compound & space group & system & functional & remark & workfunction [eV] \\
\hline
orthorhombic Au₂GaSn₂ & Cmc2₁ & (010) surface, 6.5 Å thick film & LDA & doubtful: the k-mesh, or the interpolation on it, may be too coarse & 4.27 \\
orthorhombic Y₃AlSe₂ & Immm & (001) surface, 12.7 Å thick film & HSE06 & doubtful & 2.68 \\
rhombohedral BaPdAg₂In₄ & R3̄m & (101̄0) surface, 6.7 Å thick film & BLYP & - & 3.03 \\
MnAu2Ag6 & C2/m & (001) surface, 18.1 Å film & PBEsol & - & 4.50 \\
orthorhombic Sc₃RhCo₂Ge₃ & Amm2 & (010) surface, 16.6 Å thick film & PBEsol & - & 3.75 \\
monoclinic WMo₁₀ & C2/m & (100) surface, 14.3 Å thick film & SOGGA & - & 4.32 \\
orthorhombic HfTi₂N₂ & Immm & (010) surface, 6.1 Å thick film & r2SCAN+SOC & - & 2.95 \\
hexagonal Ag₃Sn & P6₃/mmc & (0001) surface, 4.7 Å thick film & WC & - & 4.38 \\